Formula, Symmetry, Case, Theory, Remark, Result
Cs₂Cd₂BrCl₅, Cm, -, r2SCAN meta-GGA, without LO-TO splitting, highest phonon wavenumber at q = 0 (without LO–TO splitting) 235 cm-1
AgCuAl₂Te₄, I4̄, +2% (100) biaxial strain, CAM-B3LYP, -, calculated minimum vertical band gap 4.391 eV
Nb₃Au₂, I4/mmm, -, r2SCAN+SOC, -, calculated bandgap energy 0.00 eV
Ti₆AgSn₂, P6̄2m, -, HSEsol, -, atomic volume 17.7 A^3/atom